MACE-MPA-0 (machine-learned potential) gives SrTlAlSe₄ in P4/nbm, #125 a minimum optical phonon frequency ω_min at the Γ point (imaginary modes negative) of 38.29 cm-1.
PET-OMat-S (machine-learned potential) gives Ru₃Ni₃GeSi₅ in P4mm, #99 a minimum optical phonon frequency ω_min at the Γ point (imaginary modes negative) of 57.08 cm-1.